We ran PBEsol on LaAlS₃ (space group R3̄c, No. 167) ([11̄00] axis strained by +3%, remaining dimensions unchanged) and found that its energy relative to the unstrained cell is 7.008 meV/atom and its uniaxial stress, positive in tension is 3.613 GPa.
We ran PET-OMat-S (machine-learned potential) on Co₃Pd₄Ni (space group Pmm2, No. 25) and found that its bulk modulus is 160 GPa.